Computed values

| crystal | system | functional | remark | result |
|---|---|---|---|---|
| gallium nitride (0001) with an YNi overlayer | - | r²SCAN with HSE06 band edges | this method failed its lab check | electron injection barrier 0.78 eV; hole injection barrier 2.37 eV |
| silicon(110) with a RuGa overlayer | - | r²SCAN | - | interfacial energy -0.22 J/m^2 |
| La3TaO7(100) (Cmcm) on barium peroxide (001) (I4/mmm) | - | r²SCAN+rVV10 | - | work of separation 0.64 J/m^2; minimum interfacial distance 2.42 Å; interface dipole -1.43 eV |
| Fd-3m ZnAl2S4(111) on P-3m1 HfS2(0001) | - | r²SCAN+rVV10 | - | work of separation 0.53 J/m^2; minimum interfacial distance 2.58 Å; interface dipole 0.45 eV |
| Im-3m Fe(110) on R-3m KPrS2(10-14) | - | r²SCAN+rVV10 | this method failed a lab check: work of separation | work of separation 1.43 J/m^2 |
| Pt5Se4(001) (P21/c) on platinum(110) (Fm-3m) | - | r²SCAN+rVV10 | - | work of separation 2.50 J/m^2; minimum interfacial distance 2.45 Å; contact potential -0.01 eV |
| I-42d CuGaSe2(110) on I-42d CuInS2(110) | - | r²SCAN+rVV10 | - | work of separation 1.24 J/m^2; minimum distance across the interface 2.25 Å; interface dipole 0.00 eV |
| Ba0.5Sr0.5Zr0.75Ti0.25O3/PbZr0.5Sn0.5O3 heterostructure, strained to Ba0.5Sr0.5Zr0.75Ti0.25O3 (001) | - | a dielectric-dependent hybrid + SOC | - | valence band step from the second layer to the first layer -0.861 eV; computed band gap of the first layer 4.444 eV; computed band gap of the second layer 3.550 eV |
| Sc2Pt on 3C-SiC(110) | - | r²SCAN with HSE06 band edges | this method failed its lab check | electron injection barrier 0.49 eV; hole injection barrier 1.73 eV |
| platinum ditelluride (0001) (P-3m1) on Ti3Ge(110) (I-4) | - | r²SCAN+rVV10 | - | work of separation 1.68 J/m^2; minimum interfacial distance 2.64 Å; contact potential 0.74 eV |
| I-42d CuAlSe2(101) on I-42d AgGaS2(101), fit 3 | - | r²SCAN+rVV10 | this method missed its lab check | valence band step from the substrate to the film 0.57 eV; conduction band step from the substrate to the film 0.52 eV |
| YNi2(100) (Fd-3m) on indium niobate (010) (P2/c) | - | r²SCAN+rVV10 | - | minimum interfacial distance 2.13 Å; interface dipole -1.40 eV |
| Ibam SiS2(010) on C2/m As2Te3(001) | - | r²SCAN+rVV10 | - | work of separation 0.21 J/m^2; minimum interfacial distance 3.46 Å; interface dipole -0.12 eV |
| hafnium oxide (101) (P42/nmc) on scandium vanadate (100) (I41/amd) | - | r²SCAN+rVV10 | - | work of separation 1.24 J/m^2; minimum interfacial distance 2.05 Å; interface dipole 0.19 eV |
| crystalline Be on amorphous ZrO2 with 7 O/nm² between them | - | r²SCAN | a learned potential made the glass; this method failed its lab check | effective work function (EWF) 3.432 eV |
| aluminum(001) on a molybdenum dioxide (010) (tugarinovite structure) substrate | - | r²SCAN+rVV10 | this method failed its lab check | work of separation 2.39 J/m^2; work of adhesion (capped at twice the metal surface energy) 2.39 J/m^2; angle of contact 7 ° |
| largely disordered LuZn on amorphous Al2O3 with 4.5 O/nm² between them | - | r²SCAN | a learned potential made the glass; this method failed its lab check | effective work function (EWF) 3.463 eV |
| Ti5Si4(001) (P41212)/boron arsenide (100) (F-43m) | - | r²SCAN+rVV10 with HSE06 band edges | this method failed a lab check: a barrier's change between two metals on one substrate | electron injection barrier 1.28 eV; hole injection barrier 0.47 eV |
| zinc germanium arsenide (101) (I-42d) with a zinc silicon arsenide (101) (I-42d) overlayer, fit 2 | - | r²SCAN+rVV10 with dielectric-dependent hybrid r²SCAN band edges | not checked against measurements | valence band step from the substrate to the film -0.27 eV; conduction band step from the substrate to the film 0.52 eV |
| a-Ho0.8Ta0.2O1.7 gate dielectric on gallium nitride | - | r²SCAN | a learned potential made the glass | insulator mass density ρ 8.463 g/cm³; insulator ε_∞ 3.888 |
| molybdenum(100) (Im-3m)/alumina(100) (C2/m) | - | r²SCAN+rVV10 with HSE06 band edges | this method failed a lab check: a barrier's change between two metals on one substrate | electron injection barrier 1.72 eV; hole injection barrier 4.91 eV |
| dititanium oxide (10-10) (P-3m1) on silver aluminate (10-10) (P63/mmc) | - | r²SCAN+rVV10 | - | minimum interfacial distance 1.88 Å; interface dipole -0.22 eV |
| Sb in place of Si at the interface of MoSi2(110) on Si(001) | 0.56×10¹⁴ per cm² | r²SCAN | an idealized interface; this method failed its lab check | Schottky barrier height change for electrons relative to the clean interface -0.05 eV |
| germanium(001) with a nickel monoaluminide overlayer | - | r²SCAN with HSE06 band edges | this method failed its lab check | electron injection barrier 0.55 eV; hole injection barrier 0.10 eV |